First-principles data

## LaPtIn (space group P-62m)
PBEsol+SOC results
intraband plasma frequency Ω_p: 2.9 eV
⟨v_F²⟩^(1/2): 0.34 ×10⁶ m/s
electronic density of states N(E_F) for both spin directions: 0.67 per eV per atom
λ_ep: 0.43
λ_tr: 0.46
λ_tr-weighted median phonon energy: 10 meV